Calculated properties

When a crystal of Cu2O with nitrogen doping of 10^19.6 per cm³, thermally annealed at 550 °C following 1100 °C growth at anion share 1 under hydrogen at 10^−0.5 bar is calculated with VASP (PBEsol with hybrid band edges) (remark: hydrogen from H2 or its compound with the anion, whichever gives it the lower chemical potential), the thermal ionisation energy of the acceptor is 0.512 eV.